Calculated properties

Formula & Symmetry & Functional & Result \\
\hline
MnP-type iridium monosilicide & Pnma, orthorhombic & DFT-r2SCAN & square root of the Fermi-surface average of v_F² 5.00 10⁵ m/s; plasma frequency ω$_p$ along a 1.87 eV; plasma frequency along the b axis 5.74 eV; plasma frequency ω$_p$ along c 2.97 eV \\
KSr3Nb4O12 & Im-3m & DFT-r2SCAN & square root of the Fermi-surface average of v_F² 6.58 10⁵ m/s; plasma frequency ω$_p$ along a 4.31 eV; plasma frequency along the b axis 4.31 eV; plasma frequency ω$_p$ along c 4.31 eV \\
Zr$_3$GeN$_2$ & P6$_3$/mmc, hexagonal & DFT-r2SCAN & square root of the Fermi-surface average of v_F² 5.59 10⁵ m/s; plasma frequency ω$_p$ along a 4.22 eV; plasma frequency along the b axis 4.22 eV; plasma frequency ω$_p$ along c 3.91 eV \\
1T-titanium(IV) telluride & - & DFT-r2SCAN & square root of the Fermi-surface average of v_F² 4.54 10⁵ m/s; plasma frequency ω$_p$ along a 3.39 eV; plasma frequency along the b axis 3.39 eV; plasma frequency ω$_p$ along c 2.05 eV; average plasma frequency parallel to the layers calculated with r2SCAN 3.39 eV \\
Ta$_3$Te$_2$ & I4/mmm, tetragonal & DFT-r2SCAN & square root of the Fermi-surface average of v_F² 5.86 10⁵ m/s; plasma frequency ω$_p$ along a 5.03 eV; plasma frequency along the b axis 5.03 eV; plasma frequency ω$_p$ along c 1.47 eV \\
MgHfPd & P4/nmm, tetragonal & DFT-r2SCAN & square root of the Fermi-surface average of v_F² 5.95 10⁵ m/s; plasma frequency ω$_p$ along a 5.52 eV; plasma frequency along the b axis 5.52 eV; plasma frequency ω$_p$ along c 4.19 eV \\
SrPtZn & Pnma & DFT-r2SCAN & square root of the Fermi-surface average of v_F² 6.84 10⁵ m/s; plasma frequency ω$_p$ along a 3.76 eV; plasma frequency along the b axis 4.58 eV; plasma frequency ω$_p$ along c 3.97 eV \\
Ba3Nb16O23 & Cmmm & DFT-r2SCAN & square root of the Fermi-surface average of v_F² 3.61 10⁵ m/s; plasma frequency ω$_p$ along a 1.57 eV; plasma frequency along the b axis 1.29 eV; plasma frequency ω$_p$ along c 2.98 eV \\
Mo2CoB2 & Immm & DFT-r2SCAN & square root of the Fermi-surface average of v_F² 3.55 10⁵ m/s; plasma frequency ω$_p$ along a 4.06 eV; plasma frequency along the b axis 4.68 eV; plasma frequency ω$_p$ along c 3.67 eV \\
Au$_2$Cd$_3$In & P3m1, trigonal & DFT-r2SCAN & square root of the Fermi-surface average of v_F² 13.11 10⁵ m/s; plasma frequency ω$_p$ along a 8.33 eV; plasma frequency along the b axis 8.33 eV; plasma frequency ω$_p$ along c 7.03 eV \\
Mg$_2$CoAl$_8$ & P4/mmm, tetragonal & DFT-r2SCAN & square root of the Fermi-surface average of v_F² 8.36 10⁵ m/s; plasma frequency ω$_p$ along a 6.29 eV; plasma frequency along the b axis 6.29 eV; plasma frequency ω$_p$ along c 4.89 eV \\
Pt5GaP & P4/mmm & DFT-r2SCAN & square root of the Fermi-surface average of v_F² 6.01 10⁵ m/s; plasma frequency ω$_p$ along a 2.79 eV; plasma frequency along the b axis 2.79 eV; plasma frequency ω$_p$ along c 3.26 eV \\
HfIr$_3$ & Pm$\bar{3}$m, cubic & DFT-r2SCAN & square root of the Fermi-surface average of v_F² 5.67 10⁵ m/s; plasma frequency ω$_p$ along a 5.95 eV; plasma frequency along the b axis 5.95 eV; plasma frequency ω$_p$ along c 5.95 eV \\
Ba$_3$CaGa$_3$ & P6$_3$/mmc, hexagonal & DFT-r2SCAN & square root of the Fermi-surface average of v_F² 2.68 10⁵ m/s; plasma frequency ω$_p$ along a 1.89 eV; plasma frequency along the b axis 1.89 eV; plasma frequency ω$_p$ along c 1.66 eV \\
TaNi$_3$Pt$_4$ & I4/mmm, tetragonal & DFT-r2SCAN & square root of the Fermi-surface average of v_F² 2.64 10⁵ m/s; plasma frequency ω$_p$ along a 3.09 eV; plasma frequency along the b axis 3.09 eV; plasma frequency ω$_p$ along c 2.28 eV \\
LiY4Ni3 & I4/mmm & DFT-r2SCAN & square root of the Fermi-surface average of v_F² 4.14 10⁵ m/s; plasma frequency ω$_p$ along a 4.23 eV; plasma frequency along the b axis 4.23 eV; plasma frequency ω$_p$ along c 3.51 eV \\
NaAg8Al4 & I4/mmm & DFT-r2SCAN & square root of the Fermi-surface average of v_F² 9.12 10⁵ m/s; plasma frequency ω$_p$ along a 5.35 eV; plasma frequency along the b axis 5.35 eV; plasma frequency ω$_p$ along c 4.73 eV \\
CaZnGa$_4$ & P6/mmm, hexagonal & DFT-r2SCAN & square root of the Fermi-surface average of v_F² 10.42 10⁵ m/s; plasma frequency ω$_p$ along a 7.79 eV; plasma frequency along the b axis 7.79 eV; plasma frequency ω$_p$ along c 5.40 eV \\
Ca$_4$PdAu & C2/c, monoclinic & DFT-r2SCAN & square root of the Fermi-surface average of v_F² 4.32 10⁵ m/s; plasma frequency ω$_p$ along a 2.78 eV; plasma frequency along the b axis 2.49 eV; plasma frequency ω$_p$ along c 2.99 eV \\
Sr$_4$In$_2$N & I4$_1$/amd, tetragonal & DFT-r2SCAN & square root of the Fermi-surface average of v_F² 3.22 10⁵ m/s; plasma frequency ω$_p$ along a 2.39 eV; plasma frequency along the b axis 2.39 eV; plasma frequency ω$_p$ along c 1.07 eV \\
AuGaSn & P4/nmm & DFT-r2SCAN & square root of the Fermi-surface average of v_F² 10.48 10⁵ m/s \\
Ca8N5 & C2/m & DFT-r2SCAN & square root of the Fermi-surface average of v_F² 2.48 10⁵ m/s; plasma frequency ω$_p$ along a 1.09 eV; plasma frequency along the b axis 1.32 eV; plasma frequency ω$_p$ along c 1.23 eV \\
CaPd$_4$Si$_3$ & P4/mmm, tetragonal & DFT-r2SCAN & square root of the Fermi-surface average of v_F² 5.52 10⁵ m/s; plasma frequency ω$_p$ along a 5.42 eV; plasma frequency along the b axis 5.42 eV; plasma frequency ω$_p$ along c 3.79 eV \\
dipalladium silicide & I4/mmm, tetragonal & DFT-r2SCAN & square root of the Fermi-surface average of v_F² 9.34 10⁵ m/s; plasma frequency ω$_p$ along a 6.22 eV; plasma frequency along the b axis 6.22 eV; plasma frequency ω$_p$ along c 8.59 eV \\